{"formula": "MoNbSeTe3", "sg": "No. 156", "case": "substitutional Sb impurity at the Nb site, sublattice concentration 1/4", "xc": "PBEsol+DMFT", "largest local d moment surviving at long times in the paramagnet [Bohr magnetons]": 0.128, "max. instantaneous d moment [Bohr magnetons]": 1.797}